DFT results

At the DFT (r2SCAN) level, monoclinic Ag2 Au1 Pd1 Si6 (#3) shows an average distance from the Si site to its first coordination shell of 2.656 Å.
According to DFT (r2SCAN), Sr2LiAgIn4Si2 (Amm2) (remark: doubtful: the result may have an error that comes from the set-up or the analysis) has an average distance from the Si site to its first coordination shell of 2.739 Å.